First-principles data

1. HfZr3N4 in Pm-3m: PET-OMAD-S (machine-learned potential) shear modulus (Hill average) 141.3 GPa, Young's modulus (Hill average) 356.3 GPa, elastic constant C11 547.8 GPa, elastic constant C12 99.35 GPa, elastic constant C44 102.8 GPa
2. CsCl-type InRh in No. 221: PET-MAD-S 1.6 (machine-learned potential) shear modulus (Hill average) 49.86 GPa, Young's modulus (Hill average) 133.8 GPa, elastic constant C11 175.9 GPa, elastic constant C12 123.9 GPa, elastic constant C44 76.97 GPa, Poisson's ratio (Hill average) 0.342
3. HfWSi in P3m1: PET-OMat-S (machine-learned potential) shear modulus (Hill average) 49.64 GPa, Young's modulus (Hill average) 134.2 GPa, elastic constant C11 211.2 GPa, elastic constant C12 98.76 GPa, elastic constant C13 123.0 GPa, elastic constant C33 269.3 GPa
4. Nb2S5 in I4/mmm: SevenNet-l3i5 (machine-learned potential) shear modulus (Hill average) 8.61 GPa, Young's modulus (Hill average) 24.49 GPa, elastic constant C11 61.04 GPa, elastic constant C12 59.23 GPa, elastic constant C13 39.70 GPa, elastic constant C33 74.82 GPa